DFT results

formula	symmetry	system	functional	result
rhombohedral MgBaF$_{2}$	R$\bar{3}$m, no. 166	-	DFT-LDA	incompressibility 57 GPa
cubic IrCo$_{2}$Nb	Fm$\bar{3}$m, no. 225	-	r2SCAN meta-GGA	net spin moment 1.09 Bohr magnetons per atom
Ru3Co2Al5	R-3m	at 3 GPa	LAK	electronic DOS in a window of about ±0.2 eV centered on the Fermi energy 0.446 states/eV per atom
tetragonal CoNiCaC$_{2}$	I$\bar{4}$m2, no. 119	-	DFT-LDA	electronic DOS in a window of about ±0.2 eV centered on the Fermi energy 0.671 states/eV per atom